{"formula": "BOC(CF3)(CHC(CF3)(O))* → hfac* + B* on the Ir(111) surface", "case": "hfac: hexafluoroacetylacetonate", "xc": "harmonic transition-state theory on r²SCAN+rVV10//rev-vdW-DF2", "remark": "the same calculation in rev-vdW-DF2 missed its lab check on barriers; the barrier may be too low, as DFT didn't follow the whole path; a much lower path may exist", "base-10 logarithm of the forward reaction rate constant in s⁻¹ at 200 °C": -4.6, "base-10 logarithm of the forward reaction rate constant in s⁻¹ at 300 °C": -1.4, "base-10 logarithm of the forward reaction rate constant in s⁻¹ at 400 °C": 0.8, "log10 of the reverse rate constant in s⁻¹ at 300 °C, per site at unit coverages": 5.7}
{"formula": "reaction Ru(acac)2(CO)2* + O* → Ru(acac)(CO)2* + CH3C(O)2CHC(CH3)O* on Ru(10-15)", "case": "acac: acetylacetonate", "xc": "harmonic transition-state theory on rev-vdW-DF2", "remark": "this method missed its lab check on barriers; a much lower path may exist; DFT didn't follow the whole path", "log10 of the forward rate constant in site⁻¹ s⁻¹ at 200 °C and unit coverages": -1.6, "log10 of the forward rate constant in site⁻¹ s⁻¹ at 300 °C and unit coverages": 0.9, "log10 of the forward rate constant in site⁻¹ s⁻¹ at 400 °C and unit coverages": 2.7, "log10 of the reverse rate constant in s⁻¹ at 300 °C, per site at unit coverages": -16.2}
{"formula": "the reaction cyclo[C(CH2CH3)(O)CHCHCHCH]* → (EtCp)* + O* on Rh(111)", "xc": "harmonic transition-state theory on rev-vdW-DF2", "remark": "this method missed its lab check on barriers", "base-10 logarithm of the forward reaction rate constant in s⁻¹ at 200 °C": 8.9, "base-10 logarithm of the forward reaction rate constant in s⁻¹ at 300 °C": 9.6, "base-10 logarithm of the forward reaction rate constant in s⁻¹ at 400 °C": 10.1, "log10 of the reverse rate constant in s⁻¹ at 300 °C, per site at unit coverages": 0.1}
{"formula": "the reaction CHCHO* → HCO* + CH* on Mo(321)", "xc": "harmonic transition-state theory on optB88-vdW//rev-vdW-DF2", "remark": "the same calculation in rev-vdW-DF2 missed its lab check on barriers", "base-10 logarithm of the forward reaction rate constant in s⁻¹ at 200 °C": 3.6, "base-10 logarithm of the forward reaction rate constant in s⁻¹ at 300 °C": 5.2, "base-10 logarithm of the forward reaction rate constant in s⁻¹ at 400 °C": 6.4, "log10 of the reverse rate constant in s⁻¹ at 300 °C, per site at unit coverages": 3.8}